| formula | space group | functional | ΔEf [eV/atom] |
|---|---|---|---|
| tetragonal ScVCu2 | P4/mmm | PBEsol | 0.1 |